DFT results

compound & case & method & remark & incremental reaction energy per added molecule (3.63 → 4.15 nm⁻², negative if exothermic) [eV] & incremental reaction energy per added molecule (4.15 → 4.84 nm⁻², negative if exothermic) [eV] \\
\hline
adsorbate-free Al(111) surface & ordered monolayer of the sulfonic acid C8H18O3S (R-SO3H → RSO3* + ½ H2, R = octyl) & BEEF-vdW on rev-vdW-DF2 geometries & not checked against measurements; a thicker slab binds a little more weakly; a small difference, which magnifies errors & -2.0 & -0.4 \\